Calculated properties

With r2SCAN on r2SCAN+rVV10 geometries, we obtain for a free-standing (001) film of 6 cation layers cut from polar orthorhombic (Pca21) ZrO2 (polar axis c, 1×2 cell, with 2 × (OH⁻ added on the positive face and H⁺ added on the negative face) per 53 Å² cell) (remark: not checked against measurements) a surface energy γ (mean of both faces, relative to the crystal and free H2O at 0 K) of 1.14 J/m^2, an energy with respect to the bulk monoclinic (P21/c) phase and isolated H2O at 0 K of 366.4 meV per cation and an energy of the uncleaved crystal above the bulk monoclinic phase (space group P21/c) of 50.0 meV per cation.

With r2SCAN+rVV10, we obtain for a surface Mo atom (bonded to H and 10 Mo, and to C and Si of the adsorbate; 0.1 Å above the adsorbate-free surface's top heavy atom; one of 2 alike) beside the adsorbed product of the step SiHMe3 → SiMe3* + H* on bare Mo(110) surface (coverage 0.89 per nm²) (remark: the product may have lower forms) a Mo-H bond distance of 2.12 angstrom, a lower end of the Mo–Mo bond-length range of 2.71 angstrom, a length of the longest molybdenum–molybdenum bond of 3.17 angstrom, a r(Mo_surf–C_ads) of 2.62 angstrom and a r(Mo_surf–Si_ads) of 2.73 angstrom.

With transition-state theory on CCSD(T)//PBE0-D3(BJ), we obtain for the gas-phase reaction GeMe3(NHEt) → GeHMe3 + HN=CHMe (remark: not checked against measurements) a log10 k∞ (s⁻¹) at 200 °C of -21.7, a log10 k∞ (s⁻¹) at 300 °C of -15.6 and a log10 k∞ (s⁻¹) at 400 °C of -11.3.

With r2SCAN+rVV10, we obtain for zinc-blende-type AlN alloyed with Hf, with cation-site fractions of 12.5% Hf and 4.17% compensating vacancies (stress-free, one quasi-random Al40Hf6N48 cell) (remark: not checked against measurements) an a-axis lattice constant of 4.426 angstrom.

Calculations on the gas-phase dissociative ionization e⁻ + Hf(CH2Ph)Cl3 → Hf(CH2Ph)Cl2 + Cl⁺ + 2 e⁻ with r2SCAN-D4//ωB97X-D3(BJ) (remark: not checked against measurements) yield a thermodynamic threshold (T = 0 K) of 18.06 eV.

With r2SCAN+rVV10, we obtain for one CO molecule in normal-density SiO2 continuous random network generated by bond switching (at one cell's lowest site, centred 3.03 Å from the nearest atom of the undisturbed glass, closest contact O to O 2.96 Å) (remark: not checked against measurements; the glass is a bond-switching model) an E_sol (vs. free gas, < 0 if bound) of -0.31 eV and an E_sol(with ZPE) − E_sol(without ZPE) of 0.03 eV.

Calculations on N atoms dispersed at random in the lattice interstices of ruthenium aluminide (Pm-3m) (6.1 per 100 lattice sites, atoms at rest, averaged over directions) with r2SCAN + Kubo-Greenwood on PBEsol geometries (remark: not checked against measurements) yield a ρ0 of 28.1 uOhm cm and a ρ_res/c (c = defect concentration) of 4.6 μΩ cm per % of sites.

With LAK on r2SCAN geometries, we obtain for an O atom (bonded to 2 In, 1 Ga and 1 Zn; 3.77 Å from the defect) at interstitial H (charge -1; as H on metal; nearest metals Zn at 1.6 Å, Zn at 1.7 Å, Ga at 2.5 Å, Ga at 2.8 Å and In at 3.5 Å) in amorphous InGaZnO4 (a-InGaZnO4) (remark: such values missed their lab check; a learned potential made the glass; usually not the lowest form at this charge; includes a lasting rearrangement of the glass) an electric quadrupole coupling constant C_Q of the O-17 nucleus of 3.22 MHz.